First-principles data

formula  symmetry  theory  SrCaSn$_2$Te$_4$–SrCaPb$_2$Te$_4$ mixing energy (P2/m endmembers as reference) [meV atom⁻¹]
PbSnCaSrTe$_4$  P2/m, monoclinic  DFT (PBEsol)  -2.672